VSi₂ (space group P6₂22, No. 180), substitutional Ge impurity at the Si site (Ge_Si) | RPBE (remark: not checked against measurements) | formation energy above that of the most favorable Ge site, at the V-rich extreme where the formation energy of a native defect falls to zero: 0.00 eV | formation energy above that of the most favorable Ge site, at the Si-rich extreme where the formation energy of a native defect falls to zero: 0.00 eV | formation energy above that of the most favorable Ge site, for chemical potentials at the middle of their allowed range: 0.00 eV